Computed values

Crystal, Space group, Theory, Remark, E_form [eV per atom]
magnesium cobalt oxide (MgCoO2), "P4/mmm, No. 123", RPA@r²SCAN, "not the ground state; doubtful: the run may have ended in a false, metastable or unconverged electronic or spin state", -2.00
ZnInGaTe2Se2, "C2, No. 5", DFT-HSE06, -, -0.61
barium titanium sulfide (BaTiS3), "P4mm, No. 99", DFT-r2SCAN, -, -1.92
RbBaBO3, C2/m, r²SCAN+D3(BJ), -, -2.67
GaAl3P3As, "P3m1, No. 156", DFT-r2SCAN, -, -0.65
CsRb2K3TeS2Se3, "P1, No. 1", DFT-PBEsol, -, -0.91
Zr8FeNi3 intermetallic, "P422, No. 89", DFT-PBEsol, -, -0.30
Al2AsSb, "P3m1, No. 156", WC, doubtful: it includes the strain energy of another functional's geometry, -0.26
Y2Sc2SeS3, "Pm, No. 6", DFT (LDA), doubtful: it includes the strain energy of another functional's geometry, -2.06
RuCuAl intermetallic, "I4mm, No. 107", r²SCAN+rVV10, -, -0.19
chalcopyrite CuGaS2, I-42d, MS-B86bl, -, -0.48
TiRuAl6 intermetallic, "P4/mmm, No. 123", DFT-r2SCAN, -, -0.41